When Re on Ti's site in rutile TiO2 in P42/mnm (charge 0, spin 3/2, about D2h symmetry, nucleus: Ti with 6 O at 1.93 to 1.99 Å, 3.58 Å from the atom with the most spin, mean of 4 alike) is calculated with PBEsol on HSE06 geometries (remark: hardly checked against measurements for such a metal; much of the isotropic part may be the PAW potential's error; the orbital term is left out, and may be large), the isotropic HFCC of titanium-47 is 0.02 MHz.